Compound	Space group	Functional	Real part ε1 of the complex permittivity for 633 nm light	Imaginary part of the relative permittivity at 633 nm
Ta₆WMo₅	Immm	r2SCAN	-2.9	16
Pd₈AgSb₂	Immm	r2SCAN	-8.7	19
LaYAl₄	F4̄3m	r2SCAN	-4.0	28
Hf₂FeRu	P4/mmm	r2SCAN	11	19
Ba₄Ag₂O	I4/mmm	r2SCAN	-1.2	4.8
Y₂Au₆Zn	P3̄m1	r2SCAN	-15	14
Sc3ZrN3	I-43m	r2SCAN	-0.43	8.6
YAu₂Ge	Cmcm	r2SCAN	12	24